Calculated properties

Calculations on SrTl2P2 in C2/m, no. 12 with r²SCAN yield a computed band gap of 0.0 eV.
Calculations on BaCaIn2Al2Te8 in P422 with HSE06 yield a computed band gap of 1.5 eV.